DFT results

CoTcO3 [R3c]
functional: DFT (r2SCAN)
volume: 10.5 Å³ per atom

monoclinic SrPtSe2 [C2/m]
functional: DFT (r2SCAN)
volume: 26.6 Å³ per atom

tetragonal Sn3O2 [P4/nmm]
functional: r²SCAN+rVV10
volume: 19.4 Å³ per atom

ErNi2ScO5 [P21/c]
functional: r²SCAN+U
volume: 10.7 Å³ per atom

triclinic BiInWSe5 [P-1]
functional: r²SCAN+rVV10
volume: 25.1 Å³ per atom

Zr2MoN3 [P-62m]
functional: DFT (r2SCAN)
volume: 12.3 Å³ per atom

Zn2InN [P1]
functional: DFT (r2SCAN)
volume: 15.2 Å³ per atom

Ca2CoO4 [Fddd]
functional: DFT (r2SCAN)
volume: 14.0 Å³ per atom

trigonal LiMnTe2 [P-31m]
functional: DFT (r2SCAN)
volume: 23.4 Å³ per atom

hexagonal Mn4GaAlC2 [P-6m2]
functional: DFT (r2SCAN)
volume: 11.3 Å³ per atom

hexagonal Cr2CAs [P63/mmc]
functional: DFT (PBEsol)
volume: 10.9 Å³ per atom

TaOsSi [Pnma]
functional: DFT (r2SCAN)
volume: 14.8 Å³ per atom